With PBE+D3(BJ), we obtain for a sheet of BiSbSe2Te (two layers, parallel, Se over Sb) an ionization potential of 5.34 eV.

With rVV10, we obtain for Nb2MoWS2Se6 (space group Pmm2) (1 + 1 superlattice) a computed E_g of 0.00 eV.

Calculations on L10 PdPt (space group P4/mmm) (1 + 1 superlattice) with MS2 yield an unscreened plasma energy averaged over polarisation directions of 7.858 eV, a ħω_p,ab of 7.922 eV, a bare c-axis plasma frequency ω_p,c of 7.729 eV, a direction-averaged ρλ of 4.314 10⁻¹⁶ Ω m², a basal-plane ρλ of 4.316 10⁻¹⁶ Ω m² and a c-axis resistivity scaling figure of merit (ρ_0λ) of 4.311 10⁻¹⁶ Ω m².

Calculations on HfTiZr2N4 (space group P-6m2) ((3,3) superlattice) with PET-OMAD-S (machine-learned potential) yield a mean atomic volume of 11.0 Å^3/atom.

Calculations on a 2D form of PtSSe with PBE+D3(BJ) (remark: doubtful) yield an ionization potential of 6.31 eV.

Calculations on cristobalite-like germanium diselenide (space group I-42d) with PET-OMat-S (machine-learned potential) yield a mean atomic volume of 30.0 Å^3/atom.

With PBE, we obtain for Ti2TaVMo2 (space group Imm2) ((1,1) superlattice) a mean atomic volume of 16.6 Å^3/atom.

With HSE06, we obtain for a sheet of Sb2Se2Te (two layers, parallel, Se over Se) a computed E_g of 0.54 eV.

With rev-vdW-DF2, we obtain for a 2D form of molybdenum ditelluride an ionization potential of 5.06 eV.

With PBE+D3(BJ), we obtain for a 2D form of platinum(IV) sulfide (parallel-stacked bilayer, S on top of Pt) a bilayer binding energy of 0.411 J/m².

Calculations on a 2D form of platinum diselenide (bilayer, 180° twist, Se on top of Se) with PBE+rVV10L yield an ionization potential of 5.38 eV.

Calculations on a 2D form of stannic oxide (bilayer, parallel stacking, O over O) with SevenNet-l3i5+D3(BJ) (machine-learned potential) yield a bilayer binding energy of 0.149 J/m².

Calculations on CdAg (space group P-6m2) (1 + 1 superlattice) with LDA yield a computed E_g of 0.00 eV. Measurements on CdAg (Pm-3m) find a band gap of 0 eV (metallic, no gap).

Calculations on Ta3Sb (space group Pm-3n) with PBE yield a calculated density of 14.87 g cm⁻³, an avg. NN distance r_NN of 2.726 angstrom, an a of 5.295 angstrom and a mean nearest-neighbour (NN) distance of tantalum for a coordination number of 14 of 3.077 angstrom. In experiments on Ta3Sb (Pm-3n), a = 5.259 Å (A15).

With r2SCAN+rVV10, we obtain for a sheet of WS2 (two layers, turned 180°, S over W) an ionization potential of 5.54 eV.

Calculations on InGa2AlAs2P2 (space group Pm) (3 + 3 superlattice) with PBEsol+D3(BJ) yield a hole conductivity effective mass (directional harmonic mean) of 0.179 mₑ.

With SevenNet-0 (machine-learned potential), we obtain for La2ScAlO6 (space group P4/mmm) ((2,2) superlattice) a mean atomic volume of 12.3 Å^3/atom.

With LDA+SOC, we obtain for a 2D form of zirconium(IV) sulfide (bilayer, 180° twist, S on top of S) an electron affinity of 5.71 eV.

Calculations on a 2D form of TiSSe with rev-vdW-DF2 (remark: doubtful) yield an electron work function of 5.58 eV.

With PET-MAD-S 1.6 (machine-learned potential), we obtain for WB4 (space group Immm) a ΔH_f of -0.19 eV atom⁻¹.

Calculations on Sr2Ca2As2O (space group Cmm2) ((2,2) superlattice) with r²SCAN yield a calculated density of 3.966 g cm⁻³, an avg. NN distance r_NN of 2.651 angstrom, an a of 6.638 angstrom, a length of lattice vector b of 15.91 angstrom, a unit-cell parameter c of 6.682 angstrom and a mean nearest-neighbour (NN) distance of strontium for a coordination number of 2 of 2.671 angstrom.

Calculations on TaWC2 (space group P3m1) with revPBE yield an average DOS within approximately ±0.4 eV of the Fermi level of 0.596 states/eV per atom.

With HSE06@PBE, we obtain for AlGaPAs (space group R3m) ((1,1) superlattice) a computed E_g of 2.05 eV.

With GFN1-xTB (tight binding), we obtain for NbMoS4 (space group Cm) (remark: doubtful: it relaxed to a cell whose proportions differ from the given one's by over 8%) a mean atomic volume of 16.5 Å^3/atom.

With vdW-DF, we obtain for a 2D form of MoSeTe (parallel-stacked bilayer, Te on top of Mo) (remark: doubtful) an ionization potential of 5.72 eV.

Calculations on ZnCdSeTe (space group Pmm2) (3 + 3 superlattice) with PBE+D3(BJ) yield a hole conductivity effective mass (directional harmonic mean) of 0.153 mₑ.

Calculations on MgZnCd2Se4 (space group Pc) (2 + 2 superlattice) with PBE yield a calculated density of 4.760 g cm⁻³, an avg. NN distance r_NN of 2.565 angstrom, an a of 6.978 angstrom, a length of lattice vector b of 8.541 angstrom, a unit-cell parameter c of 7.379 angstrom and an angle β between the conventional lattice vectors a and c of 90.01 °.

Calculations on a sheet of NbSeTe with SCAN yield an average DOS within approximately ±0.2 eV of the Fermi level of 0.976 states/eV per atom.

Calculations on HfZrCN (space group P-6m2) ((2,2) superlattice) with PET-MAD-S 1.6 (machine-learned potential) yield a C44 of 108.0 GPa, a Hill-averaged Poisson ratio of 0.228, a polycrystalline longitudinal elastic wave velocity v_l of 6.356 km s⁻¹, a transverse sound velocity v_t of the polycrystalline aggregate of 3.775 km s⁻¹ and a θ_D^el of 538.7 K.

With rev-vdW-DF2, we obtain for TiWSe4 (space group P-6m2) an average DOS within approximately ±0.4 eV of the Fermi level of 0.334 states/eV per atom.

Calculations on marcasite-type osmium diphosphide with LDA yield an electron effective mass m* of 0.75 mₑ.

Calculations on Y2In (space group P63/mmc) with AM05 yield a computed E_g of 0.00 eV.